First-principles data

* Ga2AlN3 (#44): DFT (PBEsol) low-frequency dielectric constant 10
* Cu2WS2Se2 (Fmm2), +1.6% uniaxial strain along [010]: PBE0 calculated min. direct gap 2.790 eV